First-principles data

Formula; Method; min. optical phonon freq. at Γ (imag. as negative) [cm⁻¹]; Direction-averaged optical dielectric constant; Mean long-wavelength refractive index; Birefringence n_∥ − n_⊥ relative to the optic axis
ecandrewsite (zinc metatitanate); r2SCAN meta-GGA; 138.1; 5.316; 2.306; -0.226